Simulation summary

formula; symmetry; method; Voigt–Reuss–Hill shear modulus [GPa]; modulus of elasticity (Hill average) [GPa]; elastic stiffness c11 [GPa]; elastic stiffness c12 [GPa]; elastic stiffness c13 [GPa]; elastic stiffness c33 [GPa]
tetragonal WOs2Ni; No. 123; MACE-MPA-0 (machine-learned potential); 157.0; 408.6; 523.9; 223.3; 275.6; 483.6